Calculated properties

Q: What does HSE give for Mn_Si in glassy Si3N4 (mean of the individual site values) (remark: this method missed its lab check in oxides; a learned potential made the glass)?
A: The vertical transition level (+1 → 0) relative to the valence band maximum is 1.19 eV, the vertical transition level (+1 → 0), depth below the conduction band minimum is 3.02 eV, the vertical transition level (0 → -1) relative to the valence band maximum is 2.08 eV, the vertical transition level (0 → -1), depth below the conduction band minimum is 2.13 eV, the vertical transition level (-1 → 0) relative to the valence band maximum is 0.45 eV and the vertical transition level (-1 → 0), depth below the conduction band minimum is 3.76 eV.

Q: What does r²SCAN+rVV10 give for glassy As–Sb–S (28 at.% As, 32 at.% Sb and 40 at.% S) (remark: a learned potential made the glass)?
A: The mean Born effective charge (BEC) on arsenic atoms is 0.09 e, the mean Born effective charge (BEC) on sulfur atoms is -2.15 e and the mean Born effective charge (BEC) on antimony atoms is 2.55 e.